Computed values

r²SCAN run on Ru₂GdGe₂(001) surface (space group I4/mmm), top layer half a plane of Gd, then Ge finished: μ_loc (topmost Gd atoms) = 7.09 Bohr magnetons
r2SCAN with HSE06 band edges run on SnTi₂O₆ (space group P-31m), Fe on the Sn site (FeSn) (remark: further charges may be stable) finished: transition level ε(4+/−) measured from the VBM = 0.93 eV, transition level ε(4+/−) measured down from the CBM = 2.54 eV, transition level ε(−/2−) measured from the VBM = 2.79 eV, transition level ε(−/2−) measured down from the CBM = 0.68 eV